| formula | space group | system | theory | remark | result |
|---|---|---|---|---|---|
| LuF3 | P-3m1 | (10-10) surface, 13.4 Å film | revPBE | - | IP 8.7 eV |
| Li<sub>2</sub>TaNbO<sub>6</sub> | R-3, No. 148 | (11-20) slab, thickness t = 10.4 Å | DFT-PBE | doubtful: the cells may differ in a second way, such as a distortion that only some of them made, so their differences needn't come from the stated change | conduction band minimum below the vacuum level 3.6 eV |
| ScAl<sub>3</sub>O<sub>6</sub> | R3, No. 146 | - | DFT-PBEsol | - | average volume per atom 9 A^3/atom |
| NaNO2 | Imm2 | (100) surface, 8.9 Å film | DFT-PBEsol | - | conduction band minimum below the vacuum level 3.2 eV |